{"compound": "C6H15N3O7", "space_group": "P2_1", "method": "HSE06 hybrid DFT", "calculated minimum direct energy gap [eV]": 5.75, "calculated band-gap energy (incl. SOC) [eV]": 5.73}
{"compound": "Y2Ag2NpS6", "space_group": "C2/m", "method": "HSE06 hybrid DFT", "calculated minimum direct energy gap [eV]": 2.34}
{"compound": "strontium hexafluorozirconate (SrZrF6)", "space_group": "Cmme", "method": "HSE06 hybrid DFT", "calculated minimum direct energy gap [eV]": 8.72, "calculated band-gap energy (incl. SOC) [eV]": 8.71}
{"compound": "RbEuTe2O8", "space_group": "C2/c", "method": "r2SCAN meta-GGA", "calculated minimum direct energy gap [eV]": 0.50, "calculated band-gap energy (incl. SOC) [eV]": 0.49}